Relaxed structures from a DFT study of the aqueous cleavage of the Ga-O bond of Ga(OH)2(H2O)-OGa(OH)2(H2O) (a cluster model of Ga2O3) by H2O2 (keeping its O-O bond); 3 further explicit waters

They can include metastable forms and fragments. Learned potentials proposed many of the starting structures.

An intermediate (2 Ga, 16 H and 12 O atoms, singlet), relaxed in B3LYP-D4 in a continuum of water:
30
pbc="F F F"
O -1.579 -1.946 -1.607
Ga -1.443 -1.11 0.034
O -1.937 0.664 0.169
O -2.161 -1.936 1.526
O 0.47 -1.12 0.249
Ga 1.641 0.402 0.344
O 3.151 0.11 1.349
O 1.201 2.076 -0.319
O -0.751 1.875 -2.107
O 0.577 0.882 2.163
O -0.522 1.804 2.048
O -0.484 -1.089 3.443
O 2.353 -0.209 -1.489
O 0.271 -0.491 -3.053
H -2.477 -1.922 -1.971
H -1.694 1.149 -0.648
H -2.174 -2.902 1.446
H -1.158 -1.459 2.805
H 3.833 -0.336 0.826
H 0.774 2.606 0.373
H -0.93 2.715 -2.555
H 0.017 2.041 -1.487
H 0.886 -1.867 -0.21
H -1.106 1.382 1.328
H 0.185 0.096 2.69
H -0.991 -0.784 4.212
H 1.582 -0.349 -2.138
H 2.96 0.421 -1.911
H -0.124 0.399 -2.893
H -0.374 -1.101 -2.615

The products' complex (2 Ga, 16 H and 12 O atoms, singlet), relaxed in B3LYP-D4 in a continuum of water:
30
pbc="F F F"
O 2.367 0.852 -2.595
Ga 0.9 0.615 -1.507
O 1.683 1.339 0.199
O 0.916 -1.183 -0.683
O -0.523 1.807 -1.355
Ga -1.007 -0.053 2.082
O 0.378 -1.294 1.805
O -1.932 -0.293 3.656
O -0.109 1.573 2.059
O -2.128 -0.211 0.557
O -2.567 1.127 0.182
O 2.981 -0.451 1.738
O -0.125 -0.299 -3.096
O -2.102 -1.463 -1.816
H 3.089 1.281 -2.113
H 2.304 0.722 0.674
H 0.407 -1.865 -1.151
H -2.105 -1.028 -0.917
H 0.172 -2.185 2.126
H -2.627 -0.962 3.557
H 0.966 1.529 0.895
H -0.715 2.321 1.953
H -0.948 1.923 -2.218
H -1.806 1.426 -0.404
H 0.695 -1.274 0.318
H 3.3 -0.052 2.562
H -0.935 -0.767 -2.72
H 0.386 -0.97 -3.578
H -3 -1.349 -2.161
H 2.087 -0.815 1.95
